DFT results

[r2SCAN+rVV10] Ac6Sb5F3 (P2/c): volume = 31.4 Å³ per atom